We ran PET-OMAD-S (machine-learned potential) on beta-cristobalite SiO2 (I-42d) and found that its compression modulus is 22 GPa. In experiments on SiO2 (amorphous, fused quartz), the bulk modulus is 36.9 GPa (293 K).
When As₂OSe₂ (P2₁, #4) is calculated with rVV10, the compression modulus is 24 GPa.